formula, symmetry, system, theory, remark, result
"OH/CoSi₂(111) (Si-terminated, Si precoverage 16.1 nm⁻²)", -, lateral cell area: 1.12 nm², rev-vdW-DF2, this method missed its lab check on clean surfaces, energy of formation from H₂O(g) and H₂(g) -1.05 eV; adsorption energy difference from the bare surface (positive if weaker) -0.35 eV
clean Si(001)-(2×1) under +1.5% biaxial strain, -, "reaction Ga (adatom) + Si (top layer) → Ga (top layer) + Si (adatom) (an adatom's exchange into the top layer), lateral cell area of 2.44 nm²", rev-vdW-DF2//r2SCAN+rVV10, not checked against measurements; a bare dimer is flat rather than buckled in some state; on this stretched face a flat dimer may be lower, "reaction energy ΔE 0.54 eV; best-site reaction energy to the product, among the sites sampled 0.19 eV"
dimerized Si(100)-(2×1) with one terminal Si-F bond per dimer atom, -, "etch step (*Si)SiF3 + H2O(g) → *SiH + SiF3(OH)(g) (H2O breaking the last Si-Si back bond; once the site has reacted with 2 F2), 1.18 nm² slab model", rev-vdW-DF2//r2SCAN+rVV10, not checked against measurements, binding energy of the reactant to the surface (negative if bound) -0.34 eV
bare Ru(0001) surface, -, "tetrakis(dimethylamido)hafnium adsorbed on a full inhibitor layer of ethanol (bound by EtOH → C2H5O* + ½ H2; 5.7 per nm²), at a gas pressure of 10 Pa, in a 1.57 nm² simulation cell", transition-state theory on optB88-vdW//r2SCAN+rVV10, not checked against measurements; with estimated vibrations, "log₁₀ of the equilibrium fractional surface coverage of the undissociated molecule at 250 °C, reactions excluded -8.2"
monoclinic HfO2, P21/c, "Cr on Hf's site, charge 0, spin 1, about C1 symmetry, nucleus: Cr with 6 O at 1.80 to 2.28 Å, part of the defect and with the most spin", HSE06, "transition-metal guests' couplings missed their lab check; the orbital term is left out, and may be large", ⁵³Cr principal hyperfine coupling constant (smallest in magnitude) 4.32 MHz; intermediate-magnitude principal HFCC A_ii(⁵³Cr) 40.7 MHz; largest-magnitude principal HFCC A_ii(⁵³Cr) 43.5 MHz; core spin-polarisation contribution to the ⁵³Cr Fermi contact term 59.2 MHz
a free-standing (001) film of 6 cation layers cut from polar orthorhombic (Pca21) Hf0.5Zr0.5O2, -, "polar axis c, Hf and Zr in alternate planes, with 1 H2O taken up on each face per 26 Å² cell, faces named by its polarization as cut", HSE06 on r2SCAN+rVV10 geometries, "not checked against measurements; the film left that phase as it relaxed, and what it became depends on the search", "slab energy in excess of the bulk crystal and free H₂O at 0 K, divided by the total area of both surfaces 0.458 J m-2; total energy referenced to the bulk monoclinic (P21/c) crystal and isolated H₂O molecules at T = 0 K 193.1 meV per cation"
bare W(110), -, "reaction SiH3(NSi2H6) → SiH2(NSi2H6)* + H* at a full inhibitor layer of aniline (bound by aniline → C6H6N* + ½ H2; 2.0 per nm²), 1.48 nm² cell, gas at 10 Pa", transition-state theory on optB88-vdW//r2SCAN+rVV10, "not checked against measurements; from a constrained structure, not a true saddle; other bonds change too; with estimated vibrations", "common logarithm of the net per-site reaction rate in s⁻¹ at 150 °C, competition from other reactions ignored 4.4; common logarithm of the net per-site reaction rate in s⁻¹ at 250 °C, competition from other reactions ignored 4.3; common logarithm of the net per-site reaction rate in s⁻¹ at 350 °C, competition from other reactions ignored 4.3"
gaseous Mo(SiCl2F)F5, -, -, ωB97X-D3(BJ), "a species has a lower, rearranged form", net dipole moment 1.39 D
amorphous InGaZnO₄ cooled from the melt at 3 K/ps, -, "O atom (bonded to 2 In and 1 Ga at 1.85 to 2.13 Å), sample 8, generated by quenching, no defect introduced", r2SCAN, such values missed their lab check; a learned potential made the glass, ¹⁷O C_Q 3.18 MHz; electric field gradient asymmetry parameter 0.37
o-phase Hf₀.₅Zr₀.₅O₂(100) on an amorphous SiO₂ layer, -, Zr atom (bonded to 6 O at 2.06 to 2.33 Å; 2.3 Å from the defect's centre; 0.9 Å into the orthorhombic Hf0.5Zr0.5O2 from the interface) at an O vacancy (charge -2; 0.3 Å into the orthorhombic Hf0.5Zr0.5O2 from the interface) in a stack, HSE06, one small model of the interface; the alloy is an ordered stand-in, IAO partial charge on Zr in the ground state 1.46 e
tetragonal (P42/nmc) ZrO2 with Si on 6.25% of the cation sites and uncompensated vacancies on 3.12% of the O sites, -, "stress-free, one quasi-random Zr30Si2O62 cell", HSE06, not checked against measurements, calculated bandgap energy (counting any defect levels) 2.0 eV
elementary step SiHBr₃* + * → SiHBr₂* + Br* on NbSi₂(101̄2) with Si termination, -, -, harmonic transition-state theory on optB88-vdW//rev-vdW-DF2, "the same calculation in rev-vdW-DF2 missed its lab check on barriers; a lower path, on which other bonds change too, may exist; further bonds break past the saddle", "log₁₀ of the forward rate constant k_f (s⁻¹) at 200 °C 9.0; log₁₀ of the forward rate constant k_f (s⁻¹) at 300 °C 9.5; log₁₀ of the forward rate constant k_f (s⁻¹) at 400 °C 9.9; log10 of the reverse rate constant in s⁻¹ at 300 °C, per site at unit coverages -0.3; log10 γ at 300 °C, γ = reaction probability per gas-surface collision -2.5"
4H-SiC, "P6₃mc, No. 186", "pair made of an As atom occupying a Si lattice site and a missing C atom, hexagonal-site C plus hexagonal-site Si, spin moment 1 μB at q = +2, 0 μB at q = +1", HSE06, "such barriers missed their lab check, and real ones can be far lower", "Marcus barrier height for electron trapping at the defect with charge +2 1.89 eV; classical barrier to hole trapping by the defect in charge state +1, from configuration-coordinate curves 0.10 eV; activation barrier for capture of a hole at charge +1, Marcus model 0.10 eV"
"P21/c Hf₀.₅Zr₀.₅O₂ co-doped with 3.12% Y and 3.12% Gd on the cation sublattice, charge-compensated by vacancies on 1.56% of O sites", -, "fully relaxed Hf₁₅Zr₁₅YGdO₆₃ supercell, one special quasi-random structure", PBEsol, not checked against measurements, ⟨ε_∞⟩ 5.03
α-cristobalite SiO2(101) with 4.9 single silanols per nm², -, "C atom (bonded to 3 H and C; one of 8 alike) of intact adsorbed Hf(OiPr)4, coverage 0.61 per nm²", PBEsol ΔSCF on r2SCAN+rVV10 geometries, "not checked against measurements; at best metastable, as a reacted form is lower", core-level C 1s binding-energy shift (relative to C bonded to 3 H and C in gaseous Hf(OiPr)4) -0.23 eV
magnesium oxide (MgO), "Fm3̄m, No. 225", "pair made of an interstitial H atom and an interstitial H atom, charge -1, spin 1/2, about D2h symmetry, nucleus: Mg with 2 H at 1.76 Å and 4 O at 2.03 to 2.14 Å, 1.76 Å from the atom with the most spin, mean of 2 alike", DD-PBE0 on HSE06 geometries, this charge is never the stable one; the isotropic part lacks core polarization, A_iso(²⁵Mg) 7.53 MHz; ²⁵Mg axial hyperfine parameter b (A∥ = a + 2b) -0.58 MHz
tetragonal (P4mm) PbTiO₃(001) sandwiched between RuO₂-terminated SrRuO₃(001) electrodes under short-circuit conditions, -, "17 cation planes thick, ending in PbO, cubic perovskite SrRuO3 strained to fit the film, abrupt single-domain model, with Ba in place of all the outermost cations at its top interface, at the top electrode", PBEsol on r2SCAN+rVV10 geometries, "the same calculation in r2SCAN+rVV10 missed its lab check; carriers spilled into the film in r2SCAN+rVV10, so barriers and fields reflect a pinned band edge, not the interface; sensitive to spin; a band edge is near the Fermi level in r2SCAN+rVV10, so carriers may spill into the film; includes any change in the interface's bonding", change in the interfacial barrier E_C − E_F on ferroelectric switching (P away from minus toward the electrode) 1.54 eV
organosilicate glass (SiCOH) with one methyl group to three Si (modelled as Si30C10O55H30), -, "one Ne atom, at one cell's bottleneck, centred 2.05 Å from the nearest atom of the undisturbed glass, closest contact Ne to H 2.22 Å", r2SCAN on r2SCAN+rVV10 geometries, not checked against measurements; the glass is a bond-switching model, "bottleneck energy of the easiest permeation path through the glass, relative to the permeant in vacuum 0.04 eV; activation energy for diffusion, from the most stable site to the top of the easiest path through the glass 0.10 eV"
the gas-phase dissociation RhCp(PH3) → Rh(PH3) + Cp, -, -, r2SCAN-D4//ωB97X-D3(BJ), not checked against measurements; a ground state's spin is unsure, bond dissociation energy at 0 K 3.03 eV
one antimony atom incorporated in MnP-type RhSi at the rhodium lattice site 0.5 Å below the (011) surface terminated by silicon, -, "cell edges b₀ < a₀ < c₀, Sb sits off the site in the optimized structure", rev-vdW-DF2, "metastable, as the impurity lies lower away from the site", vertical position of Sb above the clean surface's outermost atoms 0.87 Å; off-center displacement of Sb 1.56 Å; d_min(Sb–Rh) 2.67 Å; d_min(Sb–Si) 2.77 Å; atoms-in-molecules (AIM) charge of antimony 0.21 e; maximal displacement magnitude among host atoms 0.41 Å
a-InGaO (In:Ga = 1:1), -, "Ga atom (bonded to 5 O; to 4 O without the defect; 2.45 Å from the defect) at interstitial H (charge -1; as a hydroxyl; nearest metals Ga at 2.4 Å, Ga at 2.5 Å, Ga at 2.5 Å, Ga at 2.8 Å and In at 2.9 Å)", r2SCAN, "such values missed their lab check; a learned potential made the glass; it may ionize in a larger cell; metals trap two of the electrons, and in HSE06 such forms are almost never as stable as charge +1; includes a lasting rearrangement of the glass", ⁷¹Ga quadrupole coupling constant (C_Q) -19.5 MHz; electric field gradient asymmetry parameter 0.51
first transition state for cleavage of the Si-N bond in the silicon nitride cluster model Si(NH₂)₂F-NHSiH₃ by aqueous OH⁻, -, "2 further explicit waters, etchant at 1 mol/L, associative path; at this point: Si-O forms and H transfer", B3LYP-D4/C-PCM, -, distance between the central Si and the leaving N 1.717 Å; imag. freq. (abs. value) 77 cm^-1; forming Si–O bond distance 2.588 Å; angle between the forming bond and the leaving-group bond 81 deg
the reaction SiN(C(CH3)(NCH3))(CH3)* → Me-amd* + Si* on Ni(111), -, "Me-amd: N,N'-dimethylacetamidinate", harmonic transition-state theory on r2SCAN+rVV10//rev-vdW-DF2, the same calculation in rev-vdW-DF2 missed its lab check on barriers, "log₁₀ of the forward rate constant k_f (s⁻¹) at 200 °C 8.7; log₁₀ of the forward rate constant k_f (s⁻¹) at 300 °C 9.3; log₁₀ of the forward rate constant k_f (s⁻¹) at 400 °C 9.8; log10 of the reverse rate constant in s⁻¹ at 300 °C, per site at unit coverages 9.0"
wurtzite ZnO, P63mc, "vacancy of Zn, charge +1, spin 3/2, about C3v symmetry, nucleus: O with 3 Zn at 1.91 Å, 3.41 Å from the atom with the most spin", HSE06, -, ¹⁷O principal hyperfine coupling constant (smallest in magnitude) -1.19 MHz; ¹⁷O A-tensor eigenvalue of intermediate magnitude -1.19 MHz; largest-magnitude principal value of the ¹⁷O hyperfine tensor -18.0 MHz; core spin-polarisation contribution to A_iso(¹⁷O) 5.69 MHz